## RbAuSeS (space group Pmc21)
WC results
orientationally averaged effective hole mass (harmonic average): 4.275 m_0
RbAuS₂–RbAuSe₂ mixing energy (P4/mbm endmembers as reference): 2.106 meV atom⁻¹

## IrIn₂ (space group P4/mmm)
AM05 results
bulk elastic modulus: 112 GPa

## CaIn₃ (space group Pm3̄m)
r²SCAN results
electrical resistivity at 300 K: 11.7 μΩ-cm

## BaTaNbO₆ (space group Cm)
PBEsol results
Debye temperature from elastic constants: 353.0 K